A (001)-oriented surface of RbAuBr₄ [No. 14] (d_slab = 4.4 Å) was studied in mBEEF, where its ionization potential (IP) equals 7.05 eV.